Simulation summary

According to LDA, a (111)-oriented BaTiO3/BaSnO3 perovskite superlattice (sublayers of 2 and 2 cation planes, respectively, stress-free R-3m structure) (remark: not checked against measurements) has a calculated bandgap energy of 2.55 eV.
According to PBEsol on r²SCAN+rVV10 geometries, perovskite SrZrO3 with 1 Mg_Zr and 1 W_Zr substitutions in 8 formula units (zero-stress geometry in P-1, lowest-energy atomic arrangement found, axes chosen so that apc ≤ bpc ≤ cpc) (remark: not checked against measurements) has an a-axis Born effective charge averaged over the O atoms of -2.74 e, a mean O BEC along b of -2.75 e and a mean cc component of the Born effective charge tensor of O of -2.71 e.
According to HSE06, Co migration by the interstitial mechanism in HfSiO4 in I41/amd (path: the lowest for long-range travel along one line, charge 0) (remark: a rival form or path lies close; the supercell may bias an open shell's anisotropy; not checked against measurements) has a ∂Em/∂ε_biax in the (001) plane, tensile strain positive of -42 meV/%, a minimum strain derivative of the migration barrier over orientations, uniaxial stress along [100] (tensile strain positive) of -23 meV/% and a maximum strain derivative of the migration barrier over orientations, uniaxial stress along [100] (tensile strain positive) of -18 meV/%.
According to HSE06, interstitial oxygen near the interface between amorphous HfO2 and the underlying amorphous InGa3Zn2O8 (0.1 Å inside amorphous HfO2 from interface 2, 1×Hf + 2×O bonding in charge state +2, 2×Hf + 1×In in charge state -2) (remark: one site in one model) has a total spin moment in charge state -1 of 1 Bohr magnetons, a d(O–Hf), shortest bond of the O atom, q = -1 of 2.114 Å, an IAO-based partial atomic charge on O at total charge -1 of -0.65 e and a Hirshfeld spin on the main spin-bearing atom, O, q = -1 of 0.50 Bohr magnetons.